- Co<sub>21</sub>Ge<sub>2</sub>B<sub>6</sub> [Fm-3m]: DFT-PBEsol compression modulus 246 GPa
- Ag3SbO4 [P4122]: DFT-r2SCAN E<sub>form</sub> -0.77 eV/atom
- KPt<sub>2</sub>S<sub>3</sub> [R-3m]: DFT-r2SCAN magnetic moment per atom 0.00 μB/atom
- CaPb<sub>2</sub>RuO<sub>6</sub> [R-3]: r2SCAN, with independent particles film k at 365 nm 0.68, film RI at 365 nm 2.12
- SrAlGeF [P4/nmm]: Boltzmann equation in the hybrid HSE06 ratio of coherences' conductivity κ<sub>C</sub> to total lattice thermal conductivity at 300 K (Boltzmann equation, HSE06) 2.86 %, average phonon broadening relative to mode frequency at 300 K from the BTE with the HSE06 hybrid functional 1.80 %
- Y<sub>4</sub>ThAs<sub>5</sub> [Immm]: DFT-r2SCAN mass per unit volume 6.34 g/cm^3, energy above the lowest-energy combination of other phases 6 meV atom⁻¹, atomization energy per atom 5.46 eV/atom, N(E<sub>F</sub>) 0.21 per eV per atom
- Ti3SnN2 [P63/mmc]: anisotropic Eliashberg theory in PBEsol T<sub>c</sub> obtained by solving the anisotropic Eliashberg equations 15.4 K
- nickel niobate [P4<sub>2</sub>/mnm]: DFT-HSE06 theoretical energy gap 3.59 eV; vs lab value: NiNb2O6 (columbite-type orthorhombic, Pbcn): band gap 2.2 eV